Calculated properties

| Formula | System | Theory | Remark | ⁶⁷Zn quadrupole coupling constant (C_Q) [MHz] |
|---|---|---|---|---|
| reduced-density amorphous InGaZnO4 (ρ = 5.24 g cm⁻³) | Zn atom (bonded to 3 O; 3.14 Å from the defect) at an O vacancy (charge +2; the missing O was bonded to 2 Ga and 1 Zn; nearest metals Zn at 2.8 Å, Ga at 3.0 Å, Ga at 3.1 Å, Ga at 3.1 Å and Zn at 3.1 Å) | HSE06 on r2SCAN geometries | such values missed their lab check; a learned potential made the glass; includes a lasting rearrangement of the glass | 45.8 |